With r2SCAN+rVV10, we obtain for FrTe3Se (space group No. 2) an E_form of -0.45 eV atom⁻¹.
With r2SCAN, we obtain for Zr2TiPtN (space group No. 123) a ρλ product along the least favorable axis of 15.1 ×10⁻¹⁶ Ω m² and a spin polarization of the current of -21 %.
Calculations on CaMg2Al (space group Cmcm) with r2SCAN yield an imaginary part of the interband dielectric function at 0.5 eV of 25, an imaginary part of the interband dielectric function at 0.75 eV of 20, an imaginary part of the interband dielectric function at 1 eV of 27, an imaginary part of the interband dielectric function at 1.25 eV of 48, an imaginary part of the interband dielectric function at 1.5 eV of 46 and an imaginary part of the interband dielectric function at 2 eV of 24.
With r2SCAN shifted to the HSE06 gap+SOC, we obtain for BaMgBiH (space group No. 156) a long-wavelength index of refraction of 3.02, an electronic contribution to the dielectric constant of 9.09, a n(589 nm) of 3.93, a double refraction at long wavelengths of 0.255, a 589 nm birefringence of 0.546 and a threshold energy for direct absorption of 1 per micrometer of 1.85 eV.